Calculated properties

Calculations on the reaction HCOOH* → HCO* + OH* on Rh(211) precovered with 1.7 (Cp) per nm² (1.78 nm² cell) with optB88-vdW//rev-vdW-DF2 (remark: the same calculation in rev-vdW-DF2 missed its lab check on clean surfaces' barriers; the search may have missed a lower arrangement of the layer; any barrier to entering the layer is left out) yield a transition-state energy relative to the gas-phase reactant of -0.42 eV.
With r²SCAN+rVV10//rev-vdW-DF2, we obtain for the surface reaction CH3OH_ads → CH2OH_ads + H_ads on Ru(0001) with 5.9 × 10¹⁴ cm⁻² of preadsorbed CO (1.02 nm² surface supercell) (remark: the same calculation in rev-vdW-DF2 missed its lab check on clean surfaces' barriers; any barrier to entering the layer is left out) a transition-state energy relative to the gas-phase reactant of -0.43 eV.
Calculations on the reaction Mo(CH2CHCH2)Cp(CO)2* → Mo(CH2CHCH2)Cp(CO)* + CO* on Mo(321) precovered with 10.8 O per nm² (1.67 nm² surface supercell) with rev-vdW-DF2 (remark: this method missed its lab check on clean surfaces' barriers; the barrier may be far too high, as the path may not begin at the reactant's lowest pose; the saddle has no imaginary mode on a rigid slab) yield a transition-state energy relative to the gas-phase reactant of 0.51 eV.
Calculations on the reaction SiH2Cl2* → SiHCl2* + H* on Co/Si-terminated CoSi(100) precovered with 3.2 Me-amd per nm² (1.56 nm² cell, Me-amd: N,N'-dimethylacetamidinate) with r²SCAN+rVV10//rev-vdW-DF2 (remark: the same calculation in rev-vdW-DF2 missed its lab check on clean surfaces' barriers; the layer has a lower arrangement that the search missed; any barrier to entering the layer is left out; only an estimate, as no saddle converged; the slab's lower magnetic state isn't used; the top lies below the separated reactants or products) yield a transition-state energy relative to the gas-phase reactant of -0.76 eV.
Calculations on HCHO* decomposition to HCO* + H* over Ir(111) in the presence of coadsorbed ethylcyclopentadienyl (EtCp) at 1.9 nm⁻² (1.61 nm² surface supercell) with optB88-vdW//rev-vdW-DF2 (remark: the same calculation in rev-vdW-DF2 missed its lab check on clean surfaces' barriers; any barrier to entering the layer is left out; the saddle is mainly another motion than the bond's breaking) yield a transition-state energy relative to the gas-phase reactant of -0.83 eV.
Calculations on the reaction AlCl* → Al* + Cl* on Al/Rh-terminated RhAl(110) precovered with 4.9 AlCl per nm² (1.01 nm² surface supercell) with RPBE//rev-vdW-DF2 (remark: the barrier may be too high, as the path starts above the reactants' lowest state; any barrier to entering the layer is left out) yield a transition-state energy relative to the gas-phase reactant of -0.34 eV.
Calculations on the reaction Cu(hfac)(vtms)* → Cu(CF3C(O)CC(CF3)O)(vtms)* + H* on Al-terminated θ-CuAl2(001) precovered with 5.5 C2H5 per nm² (1.83 nm² cell, hfac: hexafluoroacetylacetonate, vtms: vinyltrimethylsilane, SiC5H12) with rev-vdW-DF2 (remark: this method missed its lab check on clean surfaces' barriers; the surface itself rearranges; the layer rearranges into a higher form than its reference, and a lower one may exist; any barrier to entering the layer is left out) yield a transition-state energy relative to the gas-phase reactant of 2.33 eV.
Calculations on the dissociation of SiH4* into SiH3* and H* on the Si-terminated C54 TiSi2(111) surface precovered with 15.4 F atoms/nm² (1.36 nm² surface supercell) with r²SCAN+rVV10//rev-vdW-DF2 (remark: the same calculation in rev-vdW-DF2 missed its lab check on clean surfaces' barriers; the layer has a lower arrangement that the search missed; the surface itself rearranges; counts from the reactant's rearranged layer; may include a further rebuilding of the surface; the barrier may be too low, as DFT didn't follow the whole path) yield a transition-state energy relative to the gas-phase reactant of 1.05 eV.
With r²SCAN+rVV10//rev-vdW-DF2, we obtain for the NbF5* → NbF4* + F* step on Si-terminated NbSi2(10-12) at a N(CH3)2 precoverage of 3.3 nm⁻² (1.53 nm² surface supercell) (remark: the same calculation in rev-vdW-DF2 missed its lab check on clean surfaces' barriers; the surface itself rearranges; the search may have missed a lower arrangement of the layer; the top lies below the separated reactants or products) a transition-state energy relative to the gas-phase reactant of -1.26 eV and a transition-state destabilisation relative to the clean surface, both energies referenced to the gas (positive = less stable) of -0.27 eV.
Calculations on MoBr4* → MoBr3* + Br* on Cl-precovered, Si-terminated Mo3Si(110) (7.4 Cl/nm²) (1.35 nm² surface supercell) with RPBE//rev-vdW-DF2 (remark: the layer rearranges into a higher form than its reference, and a lower one may exist; any barrier to entering the layer is left out) yield a transition-state energy relative to the gas-phase reactant of 0.85 eV.
Calculations on the reaction NiCp(NO)* → Ni(cyclo[CCHCHCHCH])(NO)* + H* on Ni-terminated δ-Ni2Si(100) (axes b < a < c) precovered with 13.4 Si per nm² (1.05 nm² cell) with r²SCAN+rVV10//rev-vdW-DF2 (remark: the same calculation in rev-vdW-DF2 missed its lab check on clean surfaces' barriers; the surface itself rearranges) yield a transition-state energy relative to the gas-phase reactant of -1.39 eV.
Calculations on SiH3N(CH3)2(ads) → SiH2N(CH3)2(ads) + H(ads) on iPr-dad-precovered (0.6 nm⁻²) Ni/Si-terminated NiSi(111) (1.54 nm² cell, iPr-dad: 1,4-diisopropyl-1,4-diazabutadiene) with RPBE//rev-vdW-DF2 yield a transition-state energy relative to the gas-phase reactant of 0.14 eV.